Simulation summary

With r²SCAN, we obtain for LaCrAsO (P4/nmm) an unscreened Drude plasma frequency ħω_p of 2.40 eV, a lowest bare plasma energy over all polarisations of 0.34 eV, a lowest-energy plasmon of 14.47 eV, a solar absorptance of an opaque sample of 67 %, a luminous transmittance of a 10 nm thick film of 62 % and a spectral width of the hyperbolic regime of 0.30 eV.